Computed values

bare Ru(0001), reaction MoCl3* → MoCl2* + Cl* (further dissociation; following MoCl5 → MoCl4* + Cl* and then MoCl4* → MoCl3* + Cl*; the grafted Mo is bonded to four Ru of the surface), 1.01 nm² cell
functional: r²SCAN+rVV10
remark: other bonds change too
QTAIM (Bader) charge of the reacting Ru atom at the transition state: 0.08 e
QTAIM (Bader) charge of the reacting Mo atom at the transition state: 1.07 e
QTAIM (Bader) charge of the reacting Cl atom at the transition state: -0.53 e